Relaxed structures from a DFT study of Re on Mo's site beside O on Te's site in free-standing monolayer 2H-MoTe2

They can include metastable forms and reference structures, such as a clean host or a free molecule. Learned potentials proposed many of the starting structures, and made any amorphous part.

A slab (Mo35OReTe71, charge -1), relaxed in HSE06:
108
Lattice="21.0747 0 0 -10.5374 18.2512 0 0 0 20" pbc="T T F"
Te -0.06 2.138 7.979
Te 17.54 2.067 8.311
Te -1.796 5.121 8.32
Te 1.745 5.089 8.318
Te -5.198 17.182 8.291
Te 5.274 17.241 8.348
Te 3.434 2.017 8.393
Te 6.996 2.01 8.401
Te 10.526 2.032 8.396
Te 14.04 2.039 8.392
Te 5.253 5.065 8.363
Te 8.759 5.065 8.418
Te 12.271 5.078 8.408
Te 15.776 5.097 8.362
Te -3.526 8.134 8.389
Te -0.005 8.141 8.353
Te 3.508 8.106 8.402
Te 7.016 8.11 8.41
Te 10.524 8.119 8.414
Te 14.035 8.125 8.413
Te 5.269 11.148 8.404
Te -5.264 11.154 8.4
Te -1.746 11.159 8.398
Te 1.764 11.158 8.399
Te 8.777 11.157 8.427
Te 12.3 11.162 8.424
Te -7.002 14.191 8.376
Te -3.494 14.181 8.414
Te 0.016 14.193 8.391
Te 3.524 14.197 8.409
Te 7.018 14.185 8.371
Te 10.539 14.186 8.378
Te -1.733 17.232 8.402
Te 1.765 17.239 8.393
Te 8.835 17.241 8.383
Te -8.853 17.295 8.462
Re -0.11 0.435 9.999
Mo -1.649 3.023 10.008
Mo 1.459 3.031 10.032
Mo 17.565 0.043 10.1
Mo 5.226 3.068 10.149
Mo 15.824 3.079 10.142
Mo -0.012 6.097 10.109
Mo 17.537 6.082 10.147
Mo -6.851 18.169 10.122
Mo 10.557 0.012 10.184
Mo 8.763 3.022 10.187
Mo 12.281 3.045 10.185
Mo 3.49 6.042 10.154
Mo 6.982 6.076 10.188
Mo 10.521 6.091 10.199
Mo 14.044 6.084 10.184
Mo -5.27 9.132 10.191
Mo -1.746 9.12 10.171
Mo 1.737 9.118 10.173
Mo 5.261 9.122 10.193
Mo 8.768 9.118 10.204
Mo 12.282 9.127 10.203
Mo -3.504 12.145 10.19
Mo -6.994 12.178 10.195
Mo 0.012 12.173 10.186
Mo 3.521 12.16 10.19
Mo 7.003 12.185 10.194
Mo 10.541 12.182 10.197
Mo 12.309 15.145 10.165
Mo -5.26 15.226 10.175
Mo -1.725 15.201 10.186
Mo 1.76 15.214 10.183
Mo 5.299 15.238 10.169
Mo 8.771 15.163 10.161
Mo -3.526 18.209 10.171
Mo 3.541 18.248 10.164
O -0.098 2.178 11.027
Te -8.913 17.403 11.742
Te 3.329 2.024 11.826
Te 8.89 17.37 11.813
Te 6.958 2.011 11.939
Te 14.085 2.038 11.938
Te 17.67 2.07 11.87
Te -1.733 5 11.874
Te 1.675 4.981 11.903
Te -0.007 8.075 11.948
Te 3.485 8.07 11.949
Te 5.33 17.279 11.939
Te 10.528 2.029 11.977
Te 5.218 5.041 11.969
Te 8.748 5.057 11.967
Te 12.286 5.069 11.974
Te 15.814 5.07 11.958
Te -3.502 8.092 11.954
Te 7.004 8.099 11.983
Te 10.525 8.114 11.992
Te 14.048 8.111 11.976
Te -1.742 11.14 11.969
Te 1.759 11.141 11.969
Te 5.264 11.149 11.984
Te -5.258 11.151 11.987
Te 8.774 11.167 11.974
Te 12.303 11.172 11.976
Te -7.014 14.222 11.984
Te -3.503 14.192 11.955
Te 0.018 14.195 11.98
Te 3.537 14.213 11.954
Te 7.03 14.223 11.982
Te 10.535 14.226 11.975
Te -5.245 17.213 12.021
Te -1.746 17.239 11.96
Te 1.785 17.249 11.962

A slab (Mo35OReTe71, charge -2, net moment 1 μB), relaxed in r2SCAN+rVV10:
108
Lattice="21.2375 0 0 -10.6187 18.3922 0 0 0 20" pbc="T T F"
Te -0.114 2.106 7.958
Te 17.64 2.059 8.326
Te -1.811 5.127 8.343
Te -5.26 17.344 8.329
Te 7.097 2.022 8.402
Te 10.621 2.036 8.429
Te 14.139 2.04 8.418
Te 3.487 2.09 8.437
Te 1.798 5.111 8.379
Te 5.311 5.11 8.415
Te 12.371 5.112 8.447
Te 15.898 5.125 8.397
Te -3.551 8.185 8.422
Te -0.001 8.184 8.386
Te 3.543 8.199 8.402
Te 14.144 8.185 8.449
Te -5.313 11.243 8.434
Te -1.769 11.239 8.426
Te 1.769 11.239 8.435
Te 5.305 11.238 8.436
Te -7.077 14.317 8.413
Te -3.537 14.296 8.439
Te 0.003 14.297 8.421
Te 3.538 14.298 8.435
Te 7.062 14.284 8.399
Te 10.616 14.292 8.397
Te 8.859 17.335 8.39
Te -1.756 17.363 8.436
Te 1.768 17.36 8.42
Te 5.288 17.354 8.369
Te 8.841 5.096 8.457
Te 7.068 8.172 8.46
Te 10.605 8.177 8.454
Te 8.842 11.241 8.46
Te 12.389 11.248 8.459
Te -8.951 17.443 8.471
Re -0.172 0.391 10.007
Mo -1.698 2.994 10.03
Mo 1.367 2.976 10.034
Mo 17.671 0.02 10.122
Mo -0.024 6.117 10.134
Mo -6.956 18.333 10.14
Mo 10.639 -0.001 10.223
Mo 8.854 3.026 10.23
Mo 5.376 3.07 10.197
Mo 12.386 3.056 10.226
Mo 15.932 3.082 10.177
Mo 7.066 6.118 10.236
Mo 10.611 6.133 10.244
Mo 14.157 6.128 10.226
Mo 17.68 6.112 10.182
Mo 3.562 6.182 10.195
Mo -5.309 9.201 10.229
Mo -1.762 9.185 10.205
Mo 1.764 9.179 10.208
Mo 5.279 9.208 10.235
Mo 8.842 9.195 10.248
Mo 12.377 9.198 10.245
Mo -3.539 12.245 10.226
Mo -7.059 12.283 10.231
Mo -0.003 12.263 10.222
Mo 3.542 12.257 10.228
Mo 7.053 12.279 10.234
Mo 10.617 12.284 10.236
Mo -1.753 15.313 10.221
Mo 1.764 15.323 10.219
Mo 5.326 15.342 10.202
Mo 8.837 15.259 10.191
Mo 12.365 15.285 10.194
Mo -5.311 15.357 10.206
Mo -3.553 18.372 10.206
Mo 3.553 18.376 10.199
O -0.172 2.121 11.082
Te 3.365 2.083 11.823
Te 8.928 17.481 11.845
Te -9.018 17.569 11.77
Te 17.785 2.056 11.91
Te -1.741 4.995 11.903
Te 1.718 4.992 11.884
Te 7.06 2.015 12.022
Te 10.626 2.03 12.027
Te 14.192 2.036 11.987
Te 5.271 5.088 12.007
Te 8.832 5.084 12.02
Te 12.39 5.101 12.022
Te 15.943 5.095 11.998
Te -3.524 8.142 11.993
Te -0.005 8.11 11.978
Te 3.514 8.165 12.027
Te 7.055 8.166 12.023
Te 10.608 8.175 12.042
Te 14.161 8.173 12.022
Te -5.306 11.243 12.027
Te -1.765 11.219 12.01
Te 1.762 11.222 12.006
Te 5.299 11.244 12.033
Te 8.839 11.257 12.022
Te 12.394 11.263 12.02
Te -3.549 14.31 11.997
Te 0.005 14.299 12.021
Te 3.553 14.317 12
Te 7.078 14.331 12.022
Te 10.613 14.343 12.021
Te -7.091 14.356 12.011
Te -5.321 17.378 12.037
Te -1.772 17.367 11.999
Te 1.791 17.368 12.009
Te 5.356 17.397 11.979

A slab (Mo35OReTe71, charge -2, net moment 3 μB), relaxed in r2SCAN+rVV10:
108
Lattice="21.2375 0 0 -10.6187 18.3922 0 0 0 20" pbc="T T F"
Te -0.127 2.108 7.951
Te 17.634 2.058 8.323
Te -1.811 5.126 8.348
Te -5.252 17.338 8.316
Te 7.086 2.023 8.405
Te 10.618 2.036 8.425
Te 14.137 2.04 8.419
Te 3.47 2.08 8.448
Te 1.801 5.104 8.385
Te 5.312 5.109 8.408
Te 12.37 5.112 8.444
Te 15.896 5.126 8.394
Te -3.551 8.184 8.422
Te 0.001 8.181 8.383
Te 3.544 8.191 8.407
Te 14.143 8.186 8.447
Te -5.312 11.244 8.43
Te -1.766 11.237 8.425
Te 1.772 11.235 8.435
Te 5.307 11.238 8.434
Te -7.076 14.321 8.415
Te -3.533 14.294 8.437
Te 0.007 14.296 8.418
Te 3.542 14.298 8.434
Te 7.069 14.287 8.402
Te 10.617 14.296 8.394
Te 8.873 17.346 8.396
Te -1.755 17.363 8.436
Te 1.77 17.36 8.418
Te 5.293 17.355 8.368
Te 8.839 5.095 8.457
Te 7.068 8.173 8.459
Te 10.605 8.178 8.45
Te 8.842 11.242 8.459
Te 12.388 11.251 8.458
Te -8.94 17.449 8.472
Re -0.157 0.412 10.008
Mo -1.71 2.987 10.033
Mo 1.334 2.967 10.035
Mo 17.674 0.025 10.123
Mo -0.021 6.121 10.136
Mo -6.933 18.314 10.141
Mo 10.64 0.001 10.221
Mo 8.852 3.023 10.228
Mo 5.366 3.082 10.196
Mo 12.38 3.057 10.224
Mo 15.929 3.084 10.177
Mo 7.061 6.118 10.235
Mo 10.611 6.134 10.242
Mo 14.157 6.127 10.223
Mo 17.676 6.111 10.182
Mo 3.575 6.17 10.198
Mo -5.31 9.203 10.227
Mo -1.758 9.184 10.204
Mo 1.762 9.174 10.208
Mo 5.28 9.21 10.235
Mo 8.843 9.196 10.246
Mo 12.375 9.198 10.243
Mo -3.537 12.243 10.224
Mo -7.057 12.283 10.229
Mo 0 12.263 10.22
Mo 3.545 12.255 10.227
Mo 7.053 12.278 10.233
Mo 10.614 12.288 10.235
Mo -1.749 15.311 10.218
Mo 1.766 15.323 10.218
Mo 5.329 15.345 10.202
Mo 8.846 15.266 10.193
Mo 12.36 15.289 10.193
Mo -5.303 15.36 10.205
Mo -3.56 18.367 10.205
Mo 3.555 18.374 10.198
O -0.196 2.124 11.116
Te 3.349 2.076 11.813
Te 8.939 17.492 11.843
Te -9.008 17.573 11.768
Te 17.776 2.056 11.915
Te -1.742 4.996 11.902
Te 1.719 4.985 11.884
Te 7.051 2.015 12.017
Te 10.623 2.03 12.026
Te 14.187 2.037 11.984
Te 5.275 5.086 12.016
Te 8.831 5.083 12.016
Te 12.388 5.101 12.02
Te 15.94 5.096 12
Te -3.525 8.143 11.991
Te -0.004 8.109 11.981
Te 3.516 8.16 12.025
Te 7.055 8.167 12.022
Te 10.608 8.175 12.041
Te 14.16 8.173 12.02
Te -5.306 11.244 12.026
Te -1.762 11.218 12.008
Te 1.765 11.22 12.004
Te 5.3 11.244 12.034
Te 8.84 11.258 12.021
Te 12.393 11.265 12.017
Te -3.545 14.307 11.996
Te 0.008 14.298 12.02
Te 3.555 14.317 11.998
Te 7.082 14.333 12.02
Te 10.616 14.345 12.025
Te -7.09 14.359 12.006
Te -5.312 17.372 12.049
Te -1.771 17.367 11.994
Te 1.792 17.368 12.007
Te 5.359 17.398 11.979

A slab (Mo35OReTe71, charge -2, net moment 1 μB), relaxed in r2SCAN+rVV10:
108
Lattice="21.2375 0 0 -10.6187 18.3922 0 0 0 20" pbc="T T F"
Te -0.082 2.093 7.943
Te 17.682 2.066 8.336
Te 7.091 2.049 8.4
Te 10.625 2.046 8.431
Te 14.159 2.043 8.421
Te 3.51 2.138 8.389
Te -1.787 5.11 8.356
Te 1.812 5.11 8.394
Te 5.33 5.137 8.409
Te 12.386 5.113 8.449
Te 15.917 5.12 8.402
Te -3.537 8.174 8.424
Te 0.004 8.186 8.386
Te 3.544 8.202 8.402
Te -5.303 11.231 8.44
Te -1.771 11.242 8.426
Te 1.763 11.242 8.435
Te 5.296 11.238 8.438
Te -7.052 14.28 8.376
Te -3.546 14.31 8.436
Te -0.006 14.307 8.42
Te 3.53 14.305 8.436
Te 7.035 14.267 8.374
Te 10.612 14.292 8.43
Te 8.911 17.33 8.429
Te -8.958 17.36 8.427
Te -5.343 17.384 8.382
Te -1.781 17.38 8.432
Te 1.766 17.372 8.423
Te 5.311 17.357 8.378
Te 8.855 5.111 8.457
Te 7.075 8.186 8.462
Te 10.615 8.184 8.459
Te 14.155 8.18 8.451
Te 8.836 11.246 8.463
Te 12.392 11.246 8.463
Re -0.048 0.406 9.986
Mo 1.414 2.939 10.026
Mo -1.63 2.974 10.048
Mo 3.494 0.048 10.122
Mo 17.701 0.035 10.124
Mo -0.015 6.125 10.138
Mo 7.042 0.015 10.199
Mo 10.622 0.008 10.221
Mo 8.853 3.042 10.229
Mo 5.364 3.103 10.193
Mo 12.398 3.058 10.227
Mo 15.956 3.08 10.183
Mo 7.079 6.132 10.238
Mo 10.625 6.137 10.247
Mo 14.173 6.124 10.23
Mo 17.699 6.103 10.188
Mo 3.588 6.187 10.199
Mo -5.295 9.187 10.232
Mo -1.754 9.186 10.207
Mo 1.765 9.179 10.21
Mo 5.276 9.209 10.238
Mo 12.391 9.195 10.249
Mo -7.049 12.282 10.234
Mo -3.535 12.256 10.225
Mo -0.008 12.269 10.221
Mo 3.532 12.26 10.228
Mo 7.038 12.282 10.237
Mo 10.614 12.264 10.242
Mo -8.779 15.249 10.197
Mo 8.757 15.229 10.199
Mo -5.343 15.339 10.201
Mo -1.766 15.33 10.216
Mo 1.754 15.333 10.217
Mo 5.328 15.331 10.204
Mo 3.562 18.382 10.2
Mo 8.846 9.203 10.251
O -0.118 2.112 11.134
Te -9.025 17.509 11.794
Te 8.978 17.48 11.8
Te 3.374 2.119 11.855
Te 17.818 2.054 11.918
Te -1.717 4.99 11.912
Te 1.734 4.989 11.871
Te 7.052 2.037 12.017
Te 10.627 2.038 12.023
Te 14.207 2.037 11.989
Te 5.29 5.109 12.015
Te 8.845 5.095 12.023
Te 12.403 5.1 12.025
Te 15.96 5.09 12.005
Te -3.51 8.135 11.998
Te 0.002 8.114 11.984
Te 3.515 8.168 12.031
Te 7.06 8.178 12.027
Te 10.618 8.18 12.043
Te 14.173 8.168 12.027
Te -5.295 11.235 12.024
Te -1.766 11.225 12.01
Te 1.755 11.226 12.006
Te 5.287 11.244 12.034
Te 8.832 11.262 12.027
Te 12.399 11.261 12.023
Te -7.06 14.324 12.049
Te -3.558 14.327 11.993
Te -0.007 14.311 12.016
Te 3.541 14.324 11.998
Te 10.614 14.343 11.997
Te -5.408 17.423 11.962
Te -1.8 17.385 11.993
Te 1.786 17.379 12.003
Te 5.376 17.398 11.971
Te 7.044 14.313 12.057

A slab (Mo35OReTe71, charge -2, net moment 1 μB), relaxed in r2SCAN+rVV10:
108
Lattice="21.2375 0 0 -10.6187 18.3922 0 0 0 20" pbc="T T F"
Te -0.052 2.171 7.965
Te 17.703 2.092 8.329
Te 1.768 5.138 8.336
Te -1.8 5.18 8.321
Te -5.251 17.327 8.309
Te 3.463 2.045 8.394
Te 7.057 2.03 8.414
Te 10.616 2.049 8.417
Te 14.163 2.054 8.405
Te 5.298 5.108 8.387
Te 8.836 5.108 8.436
Te 12.377 5.12 8.432
Te 15.912 5.136 8.388
Te -3.547 8.204 8.408
Te -0.001 8.211 8.373
Te 3.535 8.176 8.414
Te 7.074 8.176 8.436
Te 10.612 8.188 8.44
Te 14.15 8.194 8.435
Te -5.299 11.245 8.422
Te 1.773 11.246 8.416
Te 5.301 11.227 8.425
Te -1.76 11.252 8.413
Te -7.045 14.299 8.373
Te -3.523 14.299 8.431
Te 0.013 14.306 8.407
Te 3.545 14.303 8.424
Te 7.048 14.269 8.363
Te 10.629 14.304 8.41
Te 8.916 17.332 8.403
Te -1.747 17.37 8.414
Te 1.784 17.374 8.408
Te 5.328 17.367 8.365
Te 8.844 11.25 8.451
Te 12.4 11.259 8.451
Te -8.949 17.426 8.485
Re -0.139 0.478 9.978
Mo -1.622 3.083 10.018
Mo 1.475 3.057 10.045
Mo 17.724 0.037 10.107
Mo -0.011 6.148 10.128
Mo -6.928 18.333 10.128
Mo 10.639 0.009 10.206
Mo 14.191 0 10.183
Mo 8.835 3.049 10.21
Mo 5.268 3.085 10.17
Mo 12.392 3.065 10.208
Mo 15.957 3.095 10.165
Mo -3.543 6.14 10.172
Mo 3.521 6.108 10.178
Mo 7.046 6.122 10.214
Mo 10.608 6.14 10.227
Mo 14.162 6.137 10.212
Mo -5.301 9.207 10.219
Mo -1.758 9.202 10.196
Mo 1.756 9.193 10.198
Mo 5.292 9.189 10.22
Mo 8.841 9.195 10.233
Mo 12.385 9.204 10.232
Mo -3.525 12.247 10.215
Mo -7.035 12.291 10.221
Mo 0.008 12.27 10.21
Mo 3.537 12.252 10.214
Mo 7.042 12.277 10.221
Mo 10.622 12.277 10.227
Mo 8.778 15.233 10.182
Mo -8.786 15.253 10.188
Mo -5.309 15.347 10.194
Mo -1.739 15.328 10.207
Mo 1.77 15.333 10.205
Mo 5.341 15.332 10.189
Mo -3.553 18.355 10.189
O -0.082 2.222 11.056
Te -9.016 17.559 11.728
Te 8.981 17.482 11.796
Te 3.351 2.044 11.851
Te 17.843 2.084 11.881
Te -1.734 5.048 11.911
Te 1.694 5.022 11.924
Te 7.015 2.027 11.968
Te 10.618 2.045 12.002
Te 14.21 2.048 11.969
Te 5.26 5.079 11.993
Te 8.823 5.096 12.001
Te 12.392 5.107 12.004
Te 15.953 5.106 11.982
Te -0.004 8.139 11.975
Te 3.51 8.137 11.988
Te -3.521 8.16 11.987
Te 7.061 8.163 12.013
Te 10.613 8.182 12.025
Te 14.165 8.179 12.011
Te -5.292 11.245 12.018
Te -1.754 11.233 12.003
Te 1.767 11.23 12.001
Te 5.294 11.231 12.016
Te 8.839 11.262 12.007
Te 12.405 11.271 12.007
Te -7.055 14.337 12.033
Te -3.533 14.315 11.981
Te 0.015 14.31 12.007
Te 3.558 14.323 11.982
Te 7.059 14.314 12.035
Te 10.623 14.354 11.991
Te -5.309 17.365 12.03
Te -1.763 17.378 11.988
Te 1.806 17.384 11.988
Te 5.393 17.411 11.95

A slab (Mo35OReTe71, charge -2, net moment 1 μB), relaxed in HSE06:
108
Lattice="21.0747 0 0 -10.5374 18.2512 0 0 0 20" pbc="T T F"
Te -0.079 2.079 7.949
Te 17.551 2.046 8.333
Te 7.06 2.016 8.383
Te 10.553 2.026 8.425
Te 14.059 2.023 8.418
Te 3.484 2.12 8.399
Te -1.773 5.072 8.356
Te 1.789 5.083 8.395
Te 5.28 5.088 8.427
Te 8.788 5.063 8.448
Te 12.293 5.07 8.438
Te 15.795 5.079 8.393
Te -3.508 8.109 8.421
Te 0.004 8.129 8.384
Te 14.048 8.112 8.441
Te 3.515 8.153 8.386
Te -5.261 11.14 8.435
Te 5.257 11.148 8.436
Te -1.757 11.156 8.42
Te 1.749 11.158 8.428
Te 6.97 14.148 8.357
Te -6.981 14.16 8.364
Te -3.512 14.197 8.43
Te -0.003 14.194 8.413
Te 3.501 14.192 8.429
Te 10.533 14.187 8.442
Te -8.883 17.221 8.431
Te -5.296 17.247 8.385
Te -1.76 17.239 8.427
Te 1.756 17.234 8.415
Te 5.271 17.217 8.374
Te 8.84 17.193 8.433
Te 7.019 8.117 8.451
Te 10.532 8.117 8.457
Te 8.77 11.157 8.453
Te 12.299 11.156 8.453
Re -0.044 0.407 9.985
Mo 1.391 2.927 10.029
Mo -1.622 2.956 10.044
Mo 3.472 0.039 10.119
Mo 17.558 0.031 10.117
Mo -0.023 6.09 10.135
Mo 7.002 0.006 10.19
Mo 10.549 0.002 10.207
Mo 5.359 3.033 10.187
Mo 8.796 3.012 10.216
Mo 12.31 3.034 10.213
Mo 15.841 3.06 10.17
Mo 7.035 6.085 10.225
Mo 10.546 6.078 10.231
Mo 14.064 6.074 10.214
Mo 17.558 6.052 10.177
Mo 3.535 6.178 10.191
Mo -5.257 9.111 10.218
Mo -1.74 9.121 10.197
Mo 1.752 9.116 10.2
Mo 5.239 9.131 10.225
Mo 8.769 9.132 10.236
Mo 12.303 9.123 10.234
Mo -6.995 12.179 10.221
Mo -3.506 12.159 10.213
Mo -0.009 12.174 10.208
Mo 3.502 12.166 10.215
Mo 6.99 12.182 10.224
Mo 10.535 12.155 10.228
Mo -8.675 15.126 10.189
Mo 8.654 15.104 10.19
Mo -5.29 15.213 10.192
Mo -1.747 15.207 10.204
Mo 1.742 15.213 10.205
Mo 5.284 15.204 10.192
Mo 3.535 18.231 10.187
O -0.117 2.108 11.139
Te 3.358 2.103 11.839
Te 8.904 17.336 11.782
Te -8.95 17.363 11.781
Te 17.679 2.035 11.903
Te -1.71 4.957 11.898
Te 1.716 4.97 11.863
Te -5.357 17.283 11.945
Te 7.027 2.004 12.016
Te 10.558 2.018 12.002
Te 14.104 2.017 11.965
Te 8.78 5.05 12.003
Te 5.246 5.065 11.978
Te 12.31 5.058 12.004
Te 15.835 5.05 11.987
Te -3.484 8.071 11.977
Te 0.001 8.064 11.97
Te 3.488 8.124 12.027
Te 7.006 8.11 12.01
Te 10.535 8.113 12.014
Te 14.064 8.1 12.007
Te -5.252 11.141 12.003
Te -1.752 11.141 11.993
Te 1.741 11.145 11.989
Te 5.249 11.154 12.01
Te 8.766 11.171 12.009
Te 12.306 11.168 12.005
Te -6.988 14.199 12.041
Te -3.522 14.212 11.977
Te -0.003 14.198 11.998
Te 3.511 14.211 11.98
Te 10.533 14.232 11.963
Te -1.775 17.243 11.975
Te 1.775 17.241 11.985
Te 5.331 17.257 11.954
Te 6.977 14.19 12.051

A slab (Mo35OReTe71, charge -2, net moment 3 μB), relaxed in HSE06:
108
Lattice="21.0747 0 0 -10.5374 18.2512 0 0 0 20" pbc="T T F"
Te -0.132 2.098 7.959
Te 17.492 2.048 8.318
Te -1.801 5.098 8.34
Te -5.197 17.199 8.311
Te 7.054 1.993 8.384
Te 10.542 2.022 8.418
Te 14.027 2.029 8.41
Te 1.777 5.077 8.385
Te 5.261 5.065 8.428
Te 8.769 5.055 8.449
Te 12.273 5.077 8.431
Te 15.77 5.093 8.384
Te -3.522 8.126 8.415
Te 0.002 8.128 8.38
Te 3.516 8.149 8.387
Te 7.013 8.112 8.446
Te 10.522 8.12 8.446
Te 14.035 8.126 8.435
Te -5.264 11.155 8.422
Te -1.749 11.155 8.417
Te 1.759 11.156 8.427
Te 5.269 11.156 8.43
Te 8.777 11.164 8.447
Te 12.3 11.17 8.446
Te -6.997 14.202 8.397
Te -3.495 14.181 8.431
Te 0.012 14.187 8.41
Te 3.513 14.192 8.426
Te 7.004 14.179 8.385
Te 10.537 14.199 8.407
Te -1.733 17.226 8.431
Te 1.757 17.228 8.41
Te 5.248 17.225 8.363
Te 8.791 17.221 8.389
Te 3.447 2.059 8.461
Te -8.867 17.319 8.481
Re -0.171 0.413 10.012
Mo 1.31 2.949 10.033
Mo -1.712 2.982 10.024
Mo 17.528 0.03 10.115
Mo -0.034 6.087 10.128
Mo -6.854 18.158 10.139
Mo 10.566 0.003 10.208
Mo 5.366 3.013 10.189
Mo 8.79 2.998 10.214
Mo 12.288 3.041 10.208
Mo 15.803 3.069 10.161
Mo 7.015 6.082 10.221
Mo 10.53 6.085 10.225
Mo 14.043 6.085 10.206
Mo 17.535 6.068 10.166
Mo 3.519 6.169 10.189
Mo -5.27 9.131 10.211
Mo -1.742 9.121 10.191
Mo 1.752 9.116 10.196
Mo 5.244 9.139 10.22
Mo 8.767 9.134 10.229
Mo 12.286 9.134 10.225
Mo -3.504 12.146 10.211
Mo -6.992 12.185 10.215
Mo 0.002 12.172 10.207
Mo 3.516 12.167 10.212
Mo 7.004 12.192 10.217
Mo 10.54 12.187 10.218
Mo -8.755 15.164 10.184
Mo -5.248 15.233 10.195
Mo -1.726 15.191 10.207
Mo 1.755 15.208 10.204
Mo 5.283 15.228 10.188
Mo 8.74 15.16 10.18
Mo -3.516 18.223 10.195
Mo 3.525 18.237 10.183
O -0.209 2.119 11.104
Te 3.336 2.06 11.791
Te -8.933 17.43 11.751
Te 8.851 17.358 11.837
Te 17.628 2.049 11.896
Te -1.739 4.972 11.886
Te 1.698 4.964 11.871
Te 7.025 1.987 12.018
Te 10.55 2.017 12.005
Te 14.077 2.027 11.961
Te 5.229 5.047 11.975
Te 8.764 5.045 11.994
Te 12.292 5.067 11.998
Te 15.811 5.064 11.976
Te -3.498 8.084 11.968
Te -0.003 8.06 11.963
Te 3.49 8.122 12.02
Te 7.003 8.108 12.004
Te 10.525 8.118 12.01
Te 14.05 8.113 11.997
Te -1.745 11.135 11.99
Te 1.753 11.142 11.986
Te -5.259 11.152 12.006
Te 5.264 11.162 12.007
Te 8.776 11.178 11.999
Te 12.304 11.181 11.996
Te -7.01 14.234 12.002
Te -3.505 14.192 11.979
Te 0.014 14.189 12.002
Te 3.527 14.21 11.979
Te 7.016 14.222 12.008
Te 10.533 14.242 11.985
Te -5.251 17.229 12.041
Te -1.745 17.23 11.977
Te 1.78 17.237 11.988
Te 5.309 17.266 11.959

A slab (Mo35OReTe71, charge +1), relaxed in HSE06:
108
Lattice="21.0747 0 0 -10.5374 18.2512 0 0 0 20" pbc="T T F"
Te 0 2.016 8.016
Te 3.502 2.056 8.326
Te 17.572 2.056 8.327
Te -1.762 5.036 8.341
Te 1.761 5.036 8.341
Te -5.268 17.245 8.346
Te 5.268 17.245 8.347
Te -8.813 17.26 8.34
Te 8.813 17.261 8.34
Te 7.02 2.042 8.384
Te 10.537 2.041 8.393
Te 14.055 2.042 8.384
Te 5.279 5.082 8.361
Te 8.784 5.079 8.4
Te 12.291 5.079 8.4
Te 15.795 5.082 8.361
Te -3.513 8.102 8.389
Te 0 8.107 8.357
Te 3.513 8.103 8.389
Te 7.028 8.118 8.4
Te 10.537 8.118 8.401
Te 14.046 8.118 8.4
Te -5.275 11.156 8.397
Te -1.759 11.152 8.395
Te 1.759 11.152 8.395
Te 5.275 11.156 8.397
Te 8.783 11.157 8.398
Te 12.292 11.157 8.399
Te -7.035 14.208 8.382
Te -3.516 14.2 8.392
Te 0 14.2 8.389
Te 3.516 14.2 8.392
Te 7.036 14.208 8.383
Te 10.537 14.193 8.354
Te -1.758 17.248 8.392
Te 1.758 17.248 8.393
Re 0 0.21 10.014
Mo -1.575 2.915 10.034
Mo 1.575 2.915 10.034
Mo 3.487 0.027 10.107
Mo 17.587 0.027 10.107
Mo 5.233 3.066 10.147
Mo 15.841 3.066 10.147
Mo 0 6.048 10.117
Mo 3.51 6.04 10.15
Mo 17.564 6.039 10.15
Mo 12.254 15.249 10.144
Mo 8.821 15.25 10.144
Mo 6.994 0.009 10.163
Mo 10.537 0.018 10.179
Mo 14.081 0.01 10.163
Mo 8.774 3.048 10.182
Mo 12.301 3.048 10.182
Mo 7.014 6.083 10.181
Mo 10.537 6.094 10.191
Mo 14.061 6.083 10.181
Mo -5.267 9.122 10.183
Mo -1.745 9.103 10.168
Mo 1.745 9.102 10.168
Mo 5.266 9.122 10.183
Mo 8.784 9.133 10.191
Mo 12.291 9.132 10.191
Mo -7.035 12.187 10.18
Mo -3.521 12.169 10.18
Mo 0 12.171 10.179
Mo 3.521 12.169 10.18
Mo 7.035 12.187 10.181
Mo 10.537 12.194 10.178
Mo -5.289 15.241 10.162
Mo -1.758 15.217 10.176
Mo 1.758 15.217 10.177
Mo 5.288 15.241 10.162
O 0 2.002 10.982
Te 3.392 2.048 11.887
Te 6.981 2.04 11.947
Te 14.093 2.04 11.947
Te 17.683 2.049 11.887
Te -1.704 4.937 11.881
Te 1.704 4.937 11.88
Te -3.495 8.07 11.949
Te 0 8.053 11.945
Te 3.495 8.07 11.949
Te -7.055 14.244 11.945
Te 7.055 14.244 11.945
Te -5.319 17.272 11.94
Te 5.319 17.272 11.941
Te -8.874 17.37 11.854
Te 8.874 17.37 11.855
Te 10.537 2.038 11.971
Te 5.247 5.061 11.963
Te 8.773 5.072 11.973
Te 12.302 5.073 11.973
Te 15.828 5.061 11.963
Te 7.019 8.111 11.974
Te 10.537 8.119 11.984
Te 14.056 8.111 11.974
Te -1.757 11.139 11.958
Te 1.756 11.139 11.957
Te -5.274 11.159 11.968
Te 5.274 11.159 11.969
Te 8.785 11.172 11.972
Te 12.29 11.172 11.971
Te -3.53 14.212 11.954
Te 0 14.202 11.966
Te 3.53 14.212 11.955
Te 10.537 14.235 11.96
Te -1.773 17.254 11.955
Te 1.773 17.254 11.954
